First-principles data

With MACE-MPA-0 (machine-learned potential), we obtain for TaZrC (space group P3m1) a bulk elastic modulus of 158 GPa.